Computed values

compound & system & method & remark & result \\
\hline
Σ17 (530)[001] symmetric tilt grain boundary in C11b WSi2 & - & PBEsol + Landauer transport & the same calculation in r2SCAN missed its lab check on pure metals' clean boundaries; sensitive to the cell, as the crystal has few channels & specific resistance 8.39 fΩ m²; mean electron reflection probability 53.6 %; Landauer conductance per area 0.06393 ×10¹⁵ S/m² \\
Mo/o-Hf$_{0.5}$Zr$_{0.5}$O$_2$/Mo stack in short circuit ((001)-oriented Pca2_1 film, (110)-oriented metal) & 8 cation planes thick, ordered alloy, bcc Mo strained to fit the film, abrupt single-domain model, polarization counted from cubic fluorite, polarized from bottom to top, with one O vacancy between cation planes 2 and 3 from the bottom, on a site that is threefold in the bulk, one per 79 Å², neutral cell & PBEsol with a finer k-mesh on r2SCAN+rVV10 geometries & not checked against measurements & vacancy formation energy (relative to O2 at 0 K, uncorrected) 6.00 eV \\
the reaction AlBr2I* → AlBr2* + I* on Al/Sc-terminated Al3Sc(111) & - & harmonic transition-state theory on rev-vdW-DF2 & this method missed its lab check on barriers; the saddle has no imaginary mode on a rigid slab & log10 of the forward rate constant in s⁻¹ (200 °C) 11.4; log10 of the forward rate constant in s⁻¹ (300 °C) 11.6; log10 of the forward rate constant in s⁻¹ (400 °C) 11.7; log10 of the backward rate constant in s⁻¹ (300 °C, per site at unit coverages) 10.2; log10 of the reaction probability per collision from the gas (300 °C) 0.0 \\
anatase polymorph of TiO$_2$ & monodomain epitaxial (101) film, misfit strain -3%, C2/m symmetry, ideal anatase cell setting, at 0 K and constant strain & GGA-PBEsol & the same calculation in r2SCAN+rVV10 missed its lab check & permittivity between fields of ±1 MV/cm (normal to the film) 66.7; polarization induced by 1 MV/cm (normal to the film) 5.82 μC/cm²; energy density stored at 1 MV/cm (normal to the film) 2.87 J/cm³ \\
aqueous half-reaction [VOCl2(OH)(H2O)2] + e⁻ ⇌ [VOCl2(OH)(H2O)]⁻ + H2O & - & ωB97M-V/SMD//B3LYP-D4 with no outer waters and a literature proton hydration energy & this method missed its lab check; the method's mean absolute error on like measurements is 0.49 V & standard reduction potential vs SHE 1.39 V \\
Zn-O bond cleavage in Zn(OH)(H$_2$O)$_2$-OGa(OH)$_2$(H$_2$O) (a cluster model for In, Ga, Zn or Sn oxides such as IGZO or ITO) by aqueous H$_3$PO$_4$ & microsolvated by 3 extra waters, 1 mol/L etchant, metal binds the entering ligand first & ωB97M-V/SMD//B3LYP-D4 & this method missed its lab check; includes the metal's uptake of water; the metal may hold too few waters; forms with a further bridge, which can be much lower, were left out & Gibbs energy of the reactant complex relative to the separated reactants (25 °C) -45.7 kJ/mol; Gibbs energy of the first transition state relative to the separated reactants (Zn-O forms, 25 °C) -31.4 kJ/mol; Gibbs energy of the intermediate relative to the separated reactants (with the bond whole and a new group other than water on the metal, 25 °C) -64.1 kJ/mol; Gibbs energy of the second transition state relative to the separated reactants (Zn-O breaks, 25 °C) -44.3 kJ/mol; Gibbs energy of the product complex relative to the separated reactants (25 °C) -45.1 kJ/mol \\
hydroxylated α-cristobalite SiO$_2$(101) (single silanols, 4.9 OH/nm²) & band of the Si-O stretch of OH bonded to Hf and Si (mixed with the motion of the slab's own bonds; one mode per cell) at the reacting site before the step O-HfCl3* + NH3 → O-HfCl2(NH2)* + HCl (earlier: HfCl4 binds at O-H and loses Cl as HCl), cell area 1.6 nm² & r2SCAN+rVV10 & less sure, as it couples to atoms that were held & share of the named motion in the band 67 % \\
scission of surface-bound CHCHCHCHC into surface-bound CHCHCH and CHC on the Al/Ni termination of NiAl(110) & - & rev-vdW-DF2 & - & C-C distance in the transition state (breaking bond) 2.16 Å; magnitude of the transition state's imaginary frequency (rigid slab) 310 cm-1; net Bader charge on the adsorbate in the transition state -2.62 e; zero-point correction to the forward barrier -0.08 eV \\